Calculated properties

MgInAlO4 (Imma) | r2SCAN meta-GGA | lowest optical phonon at the zone centre (negative if imaginary): 109.2 cm⁻¹
ZnCdHg2SeTe3 (Pmm2) | GGA-PBEsol | lowest optical phonon at the zone centre (negative if imaginary): 23.84 cm⁻¹
In4N3Sb (Pm) | PET-OMat-S (machine-learned potential) (remark: without LO-TO splitting) | top optical phonon: 491 cm⁻¹
TiAg (Pmma), -1.2% biaxial strain in the (010) plane | LDA+SOC | density of states within about 0.2 eV of the Fermi level: 1.367 states/eV per atom | largest spin moment on one atom: 0.513 μB | largest orbital moment on one atom, in size: 0.005 μB
Mg3Nb2O8 (C2/m) | MACE-MPA-0 (machine-learned potential) | energy of formation: -2.81 eV per atom
Ti3Pt (Pm-3n), +1% biaxial strain in the (111) plane | PET-OMAD-S (machine-learned potential) | lowest optical phonon at the zone centre (negative if imaginary): 119.4 cm⁻¹
ZnSe (zinc(II) selenide) (P6422) | GGA-PBEsol | highest zone-centre vibration of the computed cell: 236.9 cm⁻¹
Mg2AlSi (Amm2) | HSE06 hybrid DFT | density of states within about 0.2 eV of the Fermi level: 0.195 states/eV per atom | mean Fermi velocity: 9.431 10⁵ m/s
W3MoS3Se5 (P3m1), under 1.5 GPa pressure | rVV10 (remark: without LO-TO splitting) | top optical phonon: 399 cm⁻¹
Pb2CdS2Se (P3m1) | N12 | volume: 24.8 Å³ per atom
D022-MgAl3 (I4/mmm) | OFR2 | density of states within about 0.2 eV of the Fermi level: 0.378 states/eV per atom | mean Fermi velocity: 12.11 10⁵ m/s
Sr3TaN3 (Cmcm) | GGA-PBEsol | energy of formation: -0.99 eV per atom